Simulation summary

| formula | space group | method | magnetic moment [μB per atom] |
|---|---|---|---|
| Rb5NaSe3 | Amm2 | r2SCAN+rVV10 | 0.00 |